r²SCAN gives Co3 In2 O2 (#166) a DOS within ~0.2 eV of EF of 0.601 states/eV per atom, a spin polarization ratio near the Fermi energy of -72.80 % and a largest atomic spin magnetic moment of 0.261 μ_B.
GGA-PBE predicts that cubic perovskite BaNbO3 (Pm-3m) (+4.5% shear strain between [110] and [001]) has a DOS within ~0.2 eV of EF of 0.249 states/eV per atom, an elastic strain energy of 7.198 meV per atom and a τ_shear of 3.660 GPa.
WC predicts that rock-salt ScN (#225) has a DOS within ~0.2 eV of EF of 0.030 states/eV per atom.
GGA-PBE gives WC-type WN a DOS within ~0.2 eV of EF of 0.496 states/eV per atom, a Fermi velocity averaged over the Fermi surface of 7.323 10⁵ m/s, an arithmetic mean of the Voigt and Reuss shear moduli of 166.6 GPa, an E_Hill of 435.9 GPa, a Poisson's ratio (Voigt–Reuss–Hill average) of 0.308 and a polycrystalline P-wave velocity of 6.121 km/s. Experiment gives WN (phase not stated) a Young's modulus of 390 GPa (single crystal).
WC gives Ag1 Cu1 In2 (#25) (at a pressure of 16 GPa) a DOS within ~0.2 eV of EF of 0.243 states/eV per atom and a Fermi velocity averaged over the Fermi surface of 9.693 10⁵ m/s.
GGA-PBE predicts that CuAu-I-type PtMn (remark: not the ground state) has a DOS within ~0.2 eV of EF of 0.390 states/eV per atom, a Fermi velocity averaged over the Fermi surface of 6.021 10⁵ m/s, a spin polarization ratio near the Fermi energy of -17.45 % and a largest atomic spin magnetic moment of 3.873 μ_B. Experiment gives PtMn (P4/mmm) an ordered moment of 4.3 μB (tetragonal, for Mn, 290 K).
GGA-PBEsol gives CaCu5-type YCu5 (P6/mmm) (-1.5% biaxial strain in the (0001) plane) (remark: doubtful: the average over energy may be far from the value at the Fermi level itself, and can even change the other way) a DOS within ~0.2 eV of EF of 0.522 states/eV per atom.
LAK gives Nb1 O6 Pb2 Ti1 (#123) a DOS within ~0.2 eV of EF of 0.225 states/eV per atom and a spin polarization ratio near the Fermi energy of 38.81 %.